Calculations on Fe7Mo (Im-3m) with DFT-PBEsol (remark: doubtful) yield a theoretical density of 8.856 g/cm^3, an average nearest-neighbor distance of 2.456 Å, a unit-cell edge length a of 5.673 Å and an average distance from the Mo site to its 8 nearest neighbors of 2.456 Å.
With DFT-PBEsol, we obtain for BaSrTi2O6 (BST50) (Pmm2, No. 25) (at p = 3 GPa) a distance from Ba to its farthest first-shell neighbor of 2.836 Å and a (V − V0)/V0 of -1.876 %.
With DFT-PBEsol, we obtain for FeMnO6Sr2 (Fm-3m, No. 225) (at p = 5 GPa) (remark: doubtful) a D(E) averaged from about 0.2 eV below to about 0.2 eV above EF of 0.322 states/eV per atom and a near-EF spin polarization of 41.62 %.
Calculations on CoNiSi4 (P4/mmm, No. 123) (uniaxially strained by +0.75% along [001]) with AM05 yield a theoretical VBM–CBM gap of 0.00 eV.
With DFT-PBEsol, we obtain for vacancy-ordered double perovskite Rb2TiCl6 (Fm-3m) (on the lattice of K2TiCl6) an average nearest-neighbor distance of 2.577 Å and an average distance from the Rb site to its 12 nearest neighbors of 3.436 Å.
With MACE-MPA-0+D3(BJ) (machine-learned potential), we obtain for CuP2SbSe6 (C2) a V/N of 24.4 A^3/atom.
With PET-OMat-S (machine-learned potential), we obtain for Fe5B2Si (I4/mcm) (-0.8% biaxial strain in the (001) plane) a V/N of 9.6 A^3/atom.
With PBE+U, we obtain for CoCuF6Li (Cmm2, No. 35) a unit-cell edge length a of 6.502 Å, a length of lattice vector b of 6.505 Å and a lattice parameter c of 9.457 Å.